Simulation summary

With r2SCAN+SOC, we obtain for Hf4GaO8 (F-43m) a mean atomic volume of 15.0 A^3/atom.